compound & space group & method & result \\
\hline
CdGa$_4$As$_4$S & R3m & r2SCAN+SOC & valence-band spin splitting 0.00 meV; conduction-electron spin splitting 0.00 meV \\
Al$_2$SiO$_4$F$_2$ & Pnma & r2SCAN+SOC & valence-band spin splitting 0.00 meV; valence-band linear Rashba/Dresselhaus spin-splitting coefficient 0.00 eV Å; conduction-electron spin splitting 0.00 meV; SOC-induced spin-splitting parameter α (conduction band) 0.00 eV Å \\